the (110) barium vanadium sulfide surface in C222_1 (11.4 Å thick film) was studied in HSE06 hybrid DFT (remark: doubtful: it includes the strain energy of another functional's geometry), where its surface formation energy equals 0.15 J/m2.
In3AlS4 in Pm was studied in r2SCAN meta-GGA (remark: doubtful: it relaxed to a cell whose proportions differ from the given one's by over 8%), where its polycrystalline longitudinal sound velocity equals 3.428 km s⁻¹, its transverse wave speed cT in a polycrystalline solid equals 2.100 km s⁻¹ and its θD from elastic constants equals 238.1 K.
Within PBEsol+DMFT, NiSrF4 in Cmc2_1 (remark: not the ground state) is found to have a largest screened d-shell local moment in the paramagnetic phase of 1.931 Bohr magnetons and a largest instantaneous d-shell magnetic moment of 1.948 Bohr magnetons.
Within r2SCAN meta-GGA, neutral interstitial boron in TaZrC2 in R-3m (relative to the pure elements, supercell of 32 atoms) is found to have an energy of formation of 3.23 eV.
IrCs4S3O in P1 was studied in r2SCAN meta-GGA (remark: not the ground state), where its bulk modulus K equals 18 GPa.
A strontium-on-barium substitution in Rh3BaGe2 in P6/mmm (1 out of 6) was studied in TPSS (remark: doubtful: it includes the strain energy of another functional's geometry), where its energy of substitution equals -0.12 eV.
Within r2SCAN+D3(BJ), SnIrBaGe in P4/nmm is found to have an electronic DOS in a window of about ±0.4 eV centered on the Fermi energy of 0.378 states/eV per atom.
Within r2SCAN+rVV10, the (10-10) In3NiRh2Mg3 surface in P-62m (19.6 Å thick film) is found to have a surface formation energy of 1.53 J/m2.
A sodium-on-barium substitution in tetragonal barium tungstate (1 out of 8) was studied in r2SCAN meta-GGA, where its total spin magnetic moment of the cell equals 1 Bohr magnetons and its highest spin moment of any atom equals 0.069 Bohr magnetons.
NaAg2AsO4 in I-42m was studied in HISS, where its calculated band-gap energy equals 3.09 eV.
the (11-20) AlFeMnMoV surface in R3m (4.1 Å thick film) was studied in DFT-LDA, where its electronic DOS in a window of about ±0.2 eV centered on the Fermi energy equals 1.221 states/eV per atom.
Within r2SCAN meta-GGA, Se substituting for P (site 2 of 5) in InAl4P5 in Cm (20% Se) is found to have an a-axis lattice constant of 13.22 Å, a b of 3.947 Å, a cell parameter along the c axis of 9.700 Å, a mean distance between the dopant and its 4 nearest neighbours of 2.536 Å and a relative variation of the volume per atom of 2.074 %.
Within r2SCAN meta-GGA, a neutral missing silicon atom (site 1 of 6) in Si6C5Ge in Pm (relative to the pure elements, supercell of 24 atoms) (remark: doubtful) is found to have an energy of formation of 0.30 eV.
Within GGA-PBEsol, Sn2AlPd6 in P-62m is found to have an electronic DOS in a window of about ±0.4 eV centered on the Fermi energy of 0.328 states/eV per atom.
the (010) Al2PN surface in Cm (10.4 Å thick film) was studied in HSE06@PBE, where its IP equals 6.15 eV.
A neutral zirconium antisite on the bismuth site in Bi2AlZr3Hf3 in P-62m (relative to the pure elements, supercell of 27 atoms) was studied in BEEF-vdW, where its energy of formation equals 2.61 eV.